Computed values

r2SCAN gives Ir(Co) (13-fold site) in ScTi2Co3 [No. 123] (1 in 12) an energy of substitution of -1.40 eV.
LDA predicts that GeAs2Te4 [No. 166] has a calculated E_gap (HOMO-LUMO) of 0.198 eV.
PBEsol gives V(P)^× (site 1 of 2) in ordered Cs1.5K0.5AuP [No. 6] (32-atom cell) (remark: doubtful) a net μ_spin per cell of 0.250 Bohr magnetons and a largest single-site spin moment (m_max) of 0.011 Bohr magnetons.
r2SCAN predicts that a neutral Te interstitial in HfTe [P-6m2] (36-atom cell) has a displacement d_max of the most displaced host atom of 0.451 angstrom.